Simulation summary

[rev-vdW-DF2] reaction Ru(CH2CHCHCH2)(PhEt)* → Ru(CH2CHCHCH2)* + PhEt* on Ru(10-15) precovered with 5.9 CO per nm², 1.69 nm² cell, PhEt: ethylbenzene (remark: the saddle is mainly another motion than the bond's breaking): length of the breaking Ru-C bond in the transition state = 2.29 angstrom, TS imaginary mode frequency with a frozen slab (absolute value) = 74 cm-1, net Bader charge of the adsorbate at the transition state = -0.06 e, ΔZPE‡ (forward) = 0.07 eV